Computed values

1. CaCu<sub>2</sub>O<sub>4</sub> (space group I4<sub>1</sub>/a): HSE06 energy of formation -1.24 eV per atom
2. ordered Mg<sub>0.25</sub>Zn<sub>0.75</sub>S (space group P-43m): r2SCAN energy of formation -1.14 eV per atom